Formula  System  Theory  Si-Si bond length of the newly formed bond in the product [Å]  d_Cl-Si (new bond, final state) [Å]
otherwise H-covered Si(110)  reaction SiH3Cl(g) → SiH3* + Cl* (dissociative adsorption) at two top atoms that surface each other across a trough (bare Si and bare Si), 1.25 nm² cell  r²SCAN+rVV10  2.36  2.09